DFT results

r²SCAN with semicore states predicts that a Ga atom (bonded to 5 O at 1.85 to 2.05 Å) in InGaZnO4 (amorphous, low density, 5.53 g/cm³) (quenched, defect-free, sample ID 5) (remark: such values missed their lab check; a learned potential made the glass) has a quadrupole coupling C_Q of ⁷¹Ga of -23.6 MHz. LAK on r²SCAN geometries gives a Ga atom (bonded to 5 O; 2.51 Å from the defect) at interstitial H (charge +1; as a hydroxyl; nearest metals Ga at 2.4 Å, Ga at 2.5 Å, Ga at 2.7 Å, Ga at 3.1 Å and Ga at 3.3 Å) in amorphous Ga2O3 (remark: such values missed their lab check; a learned potential made the glass; includes a lasting rearrangement of the glass) a quadrupole coupling C_Q of ⁷¹Ga of -13.7 MHz. r²SCAN predicts that a Ga atom (bonded to 5 O; 3.43 Å from the defect) at interstitial H (charge -1; as H on metal; nearest metals In at 1.9 Å, In at 2.0 Å, Ga at 2.6 Å, In at 2.9 Å and Ga at 3.4 Å) in amorphous ternary oxide containing indium and gallium in a mole ratio of 1 to 1 (remark: such values missed their lab check; a learned potential made the glass; usually not the lowest form at this charge; includes a lasting rearrangement of the glass) has a quadrupole coupling C_Q of ⁷¹Ga of -17.9 MHz and a field-gradient asymmetry η of 0.54. LAK on r²SCAN geometries gives a Ga atom (neighbours O at 1.81, 1.82 and 1.84 Å; H at 1.72 Å; nearest metal Zn at 2.94 Å; 1.72 Å from the defect) at an O vacancy holding one H (charge +1; as H on metal; the missing O was bonded to 1 In and 2 Ga; nearest metals Ga at 1.9 Å, Ga at 1.9 Å, In at 2.7 Å, Zn at 3.4 Å and In at 3.5 Å) in amorphous In-Ga-Zn oxide (In:Ga:Zn = 1:3:2) (remark: such values missed their lab check; a learned potential made the glass) a quadrupole coupling C_Q of ⁷¹Ga of 26.7 MHz and a field-gradient asymmetry η of 0.67. r²SCAN gives a Ga atom (bonded to 4 O; 3.86 Å from the defect) at an O vacancy (charge +2; the missing O was bonded to 4 In; nearest metals In at 2.3 Å, In at 2.3 Å, In at 2.5 Å, In at 3.0 Å and In at 3.2 Å) in amorphous ternary oxide containing indium and gallium in a mole ratio of 3 to 1 (remark: such values missed their lab check; a learned potential made the glass; includes a lasting rearrangement of the glass) a quadrupole coupling C_Q of ⁷¹Ga of 19.0 MHz and a field-gradient asymmetry η of 0.39.